Calculated properties

| Formula | Functional | Remark | Thermochemical threshold at 0 K [eV] |
|---|---|---|---|
| the gas-phase dissociative electron attachment e⁻ + MoCl(NMe2) → MoCl + NMe2⁻ | PBE0-D3(BJ)//ωB97X-D3(BJ) | not checked against measurements | 2.52 |
| Cl⁻ production by DEA to gas-phase TaOCl<sub>3</sub> with TaOCl<sub>2</sub> as the neutral fragment | PBE0-D3(BJ)//ωB97X-D3(BJ) | not checked against measurements | 1.33 |
| I-atom loss on electron ionization of gaseous CCl<sub>2</sub>I (products: CCl<sub>2</sub>⁺ + I + 2 e⁻) | CCSD(T)//ωB97X-D3(BJ) | not checked against measurements | 10.77 |
| gas-phase electron-impact dissociative ionization IrO<sub>2</sub>I + e⁻ → I⁺ + IrO<sub>2</sub> + 2e⁻ | CCSD(T)//ωB97X-D3(BJ) | not checked against measurements; some of this molecule's thresholds have a large triples correction; includes a large, rough spin-orbit shift | 12.81 |
| gas-phase dissociative ionization e⁻ + GeMe3(iPr) → GeMe3⁺ + iPr + 2 e⁻ | r²SCAN-D4//ωB97X-D3(BJ) | not checked against measurements | 9.18 |
| gas-phase electron-impact dissociative ionization GaHBr + e⁻ → H⁺ + GaBr + 2e⁻ | PBE0-D3(BJ)//ωB97X-D3(BJ) | not checked against measurements | 14.63 |
| gas-phase dissociative ionization e⁻ + Ir(MeCp)(C2H4) → Ir(MeCp) + C2H4⁺ + 2 e⁻ | r²SCAN-D4//ωB97X-D3(BJ) | not checked against measurements | 13.24 |
| the gas-phase dissociative ionization e⁻ + AlH(OtBu) → AlH⁺ + OtBu + 2 e⁻ | PBE0-D3(BJ)//ωB97X-D3(BJ) | not checked against measurements | 11.61 |